Computed values

At the PBE+D3(BJ) level, HfI8Sn (P2, no. 3) shows a mean distance from the I site to its first shell of neighbours of 2.887 Å.